First-principles data

SrYAgSe3 (P21/m), neutral Sr vacancy, 24-atom cell, from the pure elements
functional: HSE06 hybrid DFT
remark: doubtful: it includes the strain energy of another functional's geometry
formation energy: 6.46 eV

RbKMgH4 (I4mm, No. 107), neutral Mg vacancy (V_Mg), 63-atom cell, from the pure elements
functional: PBEsol+D3(BJ)
remark: doubtful: it includes the strain energy of another functional's geometry
formation energy: 5.92 eV